Simulation summary

According to r2SCAN+rVV10, Hg3Li2S4 (space group P-1, triclinic) has a net spin moment of 0.00 μB/atom.
According to hybrid DFT (HSE06), calcium metaborate(I) has a net spin moment of 0.00 μB/atom.
According to r2SCAN+rVV10, As2CsFe2 (space group I4/mmm, tetragonal) has a net spin moment of 0.00 μB/atom.
At the DFT (r2SCAN) level, Li2DyVO4 (space group Cmmm) (remark: 4f moments left out) shows a net spin moment of 0.00 μB/atom.
According to DFT (r2SCAN), BaCaAuCl2F3 (space group Cmme) has a net spin moment of 0.00 μB/atom.
At the r2SCAN+rVV10 level, RbAuZrTe3 (space group P21/m) shows a net spin moment of 0.00 μB/atom.
At the r2SCAN+rVV10 level, BrF3Si (space group P21, monoclinic) shows a net spin moment of 0.00 μB/atom.
At the DFT (r2SCAN) level, pyrite-type FeO2 (space group Pa-3) shows a net spin moment of 0.00 μB/atom.